DFT results

With RPBE, we obtain for O atom occupying an interstitial site at the asymmetric Σ23 (5 -14 3)/(-5 -13 6) interface between bcc Mo grains misoriented by 40.5° (site ranked 17 of 86 by stability with a machine-learned interatomic potential (1 = most stable), 0.66 solute atoms/nm²) (remark: not checked against measurements) an energy change on moving the solute from its most stable site in bulk Mo to this site (negative if bound) of -2.00 eV.